Simulation summary

Within GGA-PBEsol, v_Y[0] (16-fold site) in triclinic Y4Ni2InSn4 (P-1) (33-atom simulation cell) is found to have a D(E) averaged from about 0.4 eV below to about 0.4 eV above E_F of 0.547 states/eV per atom.